Simulation summary

r2SCAN+rVV10//rev-vdW-DF2 gives the reaction ZrCpCl3(g) + 2 SiH3N(CH3)2(g) → ZrSi2(s) + CpH(g) + 2 CH3NCH2(g) + 2 H2(g) + 3 HCl(g) (remark: this method missed its lab check, putting depositions too far uphill) an electronic contribution to the reaction energy of 6.85 eV, a ΔG at 200 °C with each gas at 1 bar of 3.44 eV, a ΔG at 300 °C with each gas at 1 bar of 2.82 eV and a ΔG at 400 °C with each gas at 1 bar of 2.20 eV.
optB88-vdW//rev-vdW-DF2 predicts that the tungsten film growth reaction WCl$_{6}$(g) + 6 SiH(CH$_{3}$)$_{3}$(g) → W(s) + 6 SiCl(CH$_{3}$)$_{3}$(g) + 3 H$_{2}$(g) (remark: this method missed its lab check, putting depositions too far uphill) has an electronic contribution to the reaction energy of -4.65 eV, a ΔG at 200 °C with each gas at 1 bar of -5.81 eV, a ΔG at 300 °C with each gas at 1 bar of -6.03 eV and a ΔG at 400 °C with each gas at 1 bar of -6.26 eV.